Computed values

| formula | symmetry | system | functional | remark | result |
|---|---|---|---|---|---|
| CsLi2NaSe2 | P4mm | - | PET-MAD-S 1.6 (machine-learned potential) | - | G_VRH 10.96 GPa; E_VRH 27.94 GPa; elastic stiffness constant C11 44.28 GPa; elastic stiffness constant C12 4.41 GPa; elastic stiffness constant C13 13.93 GPa; elastic stiffness constant C33 33.03 GPa |
| In3PSb2 | Imm2 | - | PET-OMat-S (machine-learned potential) | - | bulk modulus B_0 43 GPa |
| CNTi2 | Pmma | - | HSEsol | - | density of states N(E) averaged over approximately E_F ± 0.2 eV 0.374 states/eV per atom |
| 4H-tin(IV) sulfide | - | biaxial ε_∥ = +2%, (0001) plane | PET-MAD-S 1.6+D3(BJ) (machine-learned potential) | - | atomic volume 23 Å3/atom |
| Ti2VC2Si | P-6m2 | - | MS-B86bl | - | formation energy from the elements -0.8 eV atom⁻¹ |
| AgCs3Te | P63/m | uniaxially strained by -1.5% along [0001] | DFT (LDA) | doubtful | density of states N(E) averaged over approximately E_F ± 0.2 eV 0.356 states/eV per atom |
| Br3Cl3Na2Th | P31m | - | r²SCAN+D3(BJ) | - | formation energy from the elements -2.2 eV atom⁻¹ |
| AuHf3Ru2 | P4/mmm | - | DFT-PBEsol | - | atomic volume 17 Å3/atom |